## Ag3 Mg2 Sc1 (P4/mmm)
r²SCAN results
(ρλ)_max (worst transport axis): 11.1 ×10⁻¹⁶ Ω m²

## Au1 La1 S2 (Pnnm)
r2SCAN+rVV10 results
splitting of the top two valence bands: 0.00 eV

## Ag1 Ru2 Sc3 (P4/mmm)
r²SCAN results
average Sc Bader charge: 1.49 e
average Ru Bader charge: -1.69 e
average Ag Bader charge: -1.10 e

## YNiPuO6 (P-31c)
r2SCAN+U results
E_above_hull: 126 meV per atom
ρ: 6.92 g cm⁻³

## LiMn2O2(PO4)2 (P1)
r2SCAN+U results
saturation magnetic polarisation J$_s$: 0.37 T

## AuSb3 (Cmmm)
r2SCAN+rVV10 results
(ρλ)_max (worst transport axis): 9.58 ×10⁻¹⁶ Ω m²

## Hf1 Mg1 Zr1 (I4mm)
r²SCAN results
E$_f$: 0.01 eV per atom

## Ba2MgIr2Ga (Ibam)
r²SCAN results
B$_0$: 37 GPa